Simulation summary

Calculations on the Ca–Ca complex (Ca_Al–Ca_Al) in wurtzite aluminium nitride (charge -1, spin 1/2, about Cs symmetry, nucleus: N with 4 Al at 1.87 to 1.91 Å, 2.83 Å from the atom with the most spin, mean of 2 alike) with HSE06 yield a net p spin on the atom (in its PAW sphere) of 0.032 electrons. With HSE06, we obtain for substitutional Ag on the Al site in alpha-aluminum(III) oxide [R-3c] (charge +1, spin 1/2, about C1 symmetry, nucleus: O with 3 Al at 1.86 to 1.99 Å and 1 Ag at 1.96 Å, 1.96 Å from the atom with the most spin) a net p spin on the atom (in its PAW sphere) of 0.020 electrons. Calculations on substitutional Os on the Hf site in monoclinic hafnium(IV) oxide [P21/c] (charge +2, spin 1, about C1 symmetry, nucleus: O with 1 Os at 1.88 Å and 2 Hf at 2.22 to 2.26 Å, 1.88 Å from the atom with the most spin) with HSE06 yield a net p spin on the atom (in its PAW sphere) of 0.107 electrons. Calculations on the Si–C complex (Si_Hf–C_O) in hafnium zirconate (HfZrO4) [Pc] (polar orthorhombic phase, Hf and Zr in alternate (001) planes, charge +1, spin 1/2, on the O site with 2 Hf and 1 Zr at a mean 2.11 Å, about C1 symmetry, nucleus: O with 1 Si at 1.66 Å and 2 Zr at 2.10 to 2.20 Å, 2.76 Å from the atom with the most spin) with HSE06 yield a net p spin on the atom (in its PAW sphere) of 0.018 electrons. Calculations on interstitial Ag in β-Si3N4 [P63/m] (charge -2, spin 1/2, about Cs symmetry, nucleus: N with 4 Si at 1.75 to 1.93 Å, 1.92 Å from the atom with the most spin) with HSE06 (remark: this charge is never the stable one) yield a net p spin on the atom (in its PAW sphere) of 0.051 electrons. Calculations on substitutional Ag on the Si site in alpha-quartz silicon(IV) oxide (charge +1, spin 1, about C1 symmetry, nucleus: O with 1 Si at 1.63 Å and 1 Ag at 1.89 Å, 2.88 Å from the atom with the most spin) with HSE06 (remark: a lower, rearranged state exists; may be spin-contaminated) yield a net p spin on the atom (in its PAW sphere) of -0.216 electrons. Calculations on a vacancy of O next to a vacancy of O in rutile GeO2 [P42/mnm] (charge +1, spin 1/2, about C2h symmetry, nucleus: O with 3 Ge at 1.86 to 1.87 Å, 1.86 Å from the atom with the most spin, mean of 2 alike) with HSE06 yield a net p spin on the atom (in its PAW sphere) of 0.033 electrons. With HSE06, we obtain for the N–N complex (N_O–N_O) in bixbyite yttrium sesquioxide (charge -1, spin 1/2, about C2 symmetry, nucleus: O with 4 Y at 2.28 to 2.32 Å, 4.59 Å from the atom with the most spin, mean of 2 alike) (remark: this charge is never the stable one) a net p spin on the atom (in its PAW sphere) of 0.007 electrons.